bare, unpassivated (001) surface of the monoclinic polymorph of HfO2, surface Hf atom (bonded to 4 O, and to C of the adsorbate; 0.8 Å below the adsorbate-free surface's top heavy atom) beside reacted AlEt3 (split into C4H10Al (on Hf and O) and C2H5 (on Hf)), surface coverage 0.95 nm⁻² | r²SCAN ΔSCF on r²SCAN+rVV10 geometries (remark: its lab check passed, but had no case like this; the surface is metastable, as it has a lower form; other products may be lower; less sure for a transition metal in a compound) | Hf 4f7/2 BE shift from the substrate signal -0.34 eV | initial-state term of ΔEB(Hf 4f7/2) relative to the substrate line -0.48 eV | core-hole screening contribution to the Hf 4f7/2 BE shift relative to the substrate signal 0.14 eV